{"formula": "Σ21 (4-21)[11-2] symmetric tilt grain boundary in fluorite NiSi2", "xc": "RPBE", "remark": "not checked against measurements", "work of separation of the interface [J/m²]": 1.27}
{"formula": "Σ11 (441)/(-2-25)[1-10] asymmetric tilt grain boundary in diamond-cubic Si", "xc": "PBEsol", "remark": "not checked against measurements; may not be converged", "work of separation of the interface [J/m²]": 2.54}
{"formula": "the Σ73 (830)[001] symmetric tilt grain boundary in fcc Al", "xc": "r²SCAN", "remark": "not checked against measurements", "work of separation of the interface [J/m²]": 1.66}
{"formula": "(21-32)-twin boundary in WC-prototype MoP", "xc": "r²SCAN", "remark": "not checked against measurements", "work of separation of the interface [J/m²]": 2.66}
{"formula": "Σ51 (551)[1-10] symmetric tilt grain boundary in CsCl-type RuAl", "xc": "RPBE", "remark": "not checked against measurements; the work of separation may be too high; may not be converged; may depend on the cell's size", "work of separation of the interface [J/m²]": 3.04}
{"formula": "bcc Mo(110) / 7.5 N atoms per nm² / CsCl-type NiAl(110) junction", "case": "stacking from bottom to top, 9:6 coincidence cell, strain ≤ 2.5%, close-packed rows rotated by 16° from one crystal to the next", "xc": "r²SCAN", "remark": "this method missed its lab check; an idealized interface; the parted faces rebuild; a lower structure may exist", "W_sep at the weakest cut [J/m²]": 2.28}
{"formula": "(-401) TB in β-Ga2O3", "xc": "PBEsol", "remark": "not checked against measurements", "work of separation of the interface [J/m²]": 0.96}
{"formula": "the L12 Al3Sc(111) / 15 O atoms per nm² / L12 Al3Sc(111) junction", "case": "listed from the bottom up, close-packed rows parallel, the two leads twinned", "xc": "PBEsol", "remark": "the same calculation in r2SCAN missed its lab check; an idealized interface; the parted faces rebuild; a lower structure may exist", "W_sep at the weakest cut [J/m²]": 1.41}